Simulation summary

Within RPBE on r2SCAN+rVV10 geometries, FE PbZr₀.₅Ti₀.₅O₃ (tetragonal, P4mm, (001) orientation) between the Rh-terminated faces of two RhAl(001) electrodes shorted together (16 cation planes thick, ending in (Zr,Ti)O2 below and PbO above, ordered alloy, CsCl-type RhAl strained to fit the film, abrupt single-domain model, polarized away from the top interface) (remark: the same calculation in HSE06 missed its lab check; the electrode is strained by up to 5.2%; a band edge is near the Fermi level in r2SCAN+rVV10, so carriers may spill into the film) is found to have a conduction-band offset from the electrode Fermi level (P away from the interface) of 1.43 eV, a Φ_n (P pointing toward the interface) of -0.10 eV, an E_F − E_V at the interface that the polarisation points away from of 1.09 eV and a hole Schottky barrier height with polarization pointing toward the interface of 2.61 eV. Y on Hf's site next to Zr on Hf's site in HfO2 (space group Pca21) (charge +1, spin 1, about C1 symmetry, nucleus: Hf with 7 O at 2.02 to 2.18 Å, 2.18 Å from the atom with the most spin) was studied in PBEsol on HSE06 geometries (remark: the electron may be partly the host's own), where its Voronoi spin population of the atom equals -0.015 electrons. The (11-20) surface of IrAl₃ (space group #194) (Na3As-type structure, 17.1 Å slab, relaxed in the 1×1 cell, cut between atomic planes 2.13 Å apart, with Ir and Al outermost on both sides, for the outermost Al atom) was studied in DFT (r2SCAN), where its outward relaxation relative to the bulk-terminated position equals 0.15 Å, its in-plane displacement from the bulk position equals 0.01 Å, its QTAIM atomic charge equals 1.03 e and its nearest Al–Ir separation equals 2.5 Å. Hf substituting for Zr paired with Ga substituting for Zr (Hf_{Zr}–Ga_{Zr}) in monoclinic ZrO₂ (charge -1, atom: Ga with 6 O at 1.92 to 2.24 Å, part of the defect) was studied in DFT (r2SCAN), where its Ga Bader charge q (ground state) equals 1.99 e. Within rev-vdW-DF2 on r2SCAN+rVV10 geometries, the reaction Si-C + HBr → Si-Br + H-C of one molecule with one Si-C bond in organosilicate glass (SiCOH) with CH2 as a quarter of its bridges (modelled as Si32C16O48H32) (at one 1.87 Å bond picked for a low product, with the attacked Si bonded to 2 O and 2 C, and the leaving C to 2 H and 2 Si at angles of 103°, 114° and 116° to the bond) (remark: the same calculation in r2SCAN+rVV10 missed its lab check on reaction energies; the glass is a bond-switching model) is found to have a reaction energy relative to the gas-phase molecule and the pristine glass (negative = exothermic) of -1.04 eV. aqueous [AsO(C2H4NO2)2(OH)2]⁻ (trigonal bipyramidal, singlet, ligand bound by 2 amine N; ligand, in any protonation state: glycinate) was studied in B3LYP-D4/C-PCM with no outer waters, where its O–H bond length for the most positively charged H equals 1.025 Å, its ZPE equals 453.2 kJ mol⁻¹ and its CN(As) equals 5. Within HSE06-D3(BJ)//r2SCAN+rVV10, the reaction CuCl2* + TMEDA(g) → CuCl2(TMEDA)* (TMEDA = tetramethylethylenediamine) at a top Cu atom (originally bonded to 3 O) on bare (111) facet of CuO (A = 1.39 nm² per surface cell) (remark: not checked against measurements; a state may be metastable; another spin state is close in energy; r2SCAN+rVV10 distorts this crystal's cell) is found to have an energy change on ligand uptake of -0.63 eV. Within DFT (PBEsol), H diffusion along the Σ11 (113)[1-10] symmetric tilt grain boundary in bcc Mo (remark: the same calculation in r2SCAN missed its lab check) is found to have a segregation energy relative to the most stable site in bulk Mo (negative = favourable) of -1.00 eV.